| Compound | Space group | Case | Functional | Remark | Result |
|---|---|---|---|---|---|
| thortveitite-type scandium pyrogermanate | C2/m, #12 | +1.5% biaxial strain in the (100) plane | PBEsol | - | min. optical phonon freq. at Γ (imag. as negative) -68.23 cm-1 |
| zinc tungsten sulfide (ZnWS4) | C2/c, #15 | - | r2SCAN+rVV10 | doubtful: the gap is so narrow that the bands may be crossed or inverted | calculated bandgap energy 0.14 eV |
| TaMo4 intermetallic | I4/mmm, #139 | - | mBEEF | - | V/N 15.7 Å³/atom |
| KAsS2 | P-3m1 | - | PBEsol | - | C13 28.21 GPa; C33 93.46 GPa; C44 27.31 GPa; median of the energy distribution of optical transitions 3.449 eV; VRH Poisson's ratio 0.255; polycrystalline longitudinal sound velocity 5.198 km s⁻¹ |
| Au2Cu3In intermetallic | P-6m2, #187 | - | LDA | - | V/N 15.0 Å³/atom |
| Nb3B4 | Immm | -2.4% biaxial strain in the (100) plane, other dimensions held | MACE-MPA-0 (machine-learned potential) | - | elastic strain energy 29.87 meV/atom; half-trace of the in-plane stress tensor (compression negative) -19.94 GPa |
| W2Mo intermetallic | Fmmm, #69 | - | r2SCAN | - | electron-phonon resistivity at 300 K 5.6 μΩ-cm |
| iron aluminum germanide (Fe2AlGe) | P4/mmm, #123 | - | MACE-MPA-0 (machine-learned potential) | - | maximum zone-centre vibrational frequency of the computational cell 367.8 cm-1; mixing enthalpy with respect to Pm-3m FeAl and Pm-3m FeGe -50.82 meV/atom |
| Ga2BP3 | Imm2, #44 | - | LDA | - | formation enthalpy -0.31 eV per atom |
| alpha-Zn2V2O7 | C2/c | -1.5% uniaxial strain along [001] | MS-PBEl | doubtful: the cell may not be fully relaxed | elastic strain energy 0.769 meV/atom |
| SiGe3 | R3m | +3% biaxial strain in the (0001) plane, other dimensions held | HSE06 | - | calculated bandgap energy 0.48 eV |
| ordered MgS0.25Te0.75 | P3m1, #156 | - | r2SCAN | - | min. optical phonon freq. at Γ (imag. as negative) 32.80 cm-1 |
| ordered BiSBr0.5Cl0.5 | Pmm2, #25 | - | rev-vdW-DF2 | - | maximum zone-centre vibrational frequency of the computational cell 267.1 cm-1 |
| nickel gallium oxide (NiGaO3) | P63/mmc, #194 | - | r2SCAN+SOC | - | net magnetic moment μ 0.20 μB/atom |
| ordered Ta0.5Nb0.5As | Pc, #7 | - | PBEsol | - | bulk modulus B0 184 GPa |
| ordered Cd0.5Zn0.5Se0.5Te0.5 | P3m1, #156 | -4.5% biaxial strain in the (0001) plane, other dimensions held | LDA | - | elastic strain energy 45.31 meV/atom; half-trace of the in-plane stress tensor (compression negative) -6.387 GPa |